formula & theory & remark & E(triplet) − E(singlet) [kJ mol⁻¹] \\
\hline
gaseous WH2(CH3C(O)O)Cp & r²SCAN-D4//ωB97X-D3(BJ) & - & 19.4 \\
gaseous Ir(N(CH3)2)Cl2 & PW6B95-D3(BJ)//ωB97X-D3(BJ) & strong spin-orbit coupling is left out & 27.5 \\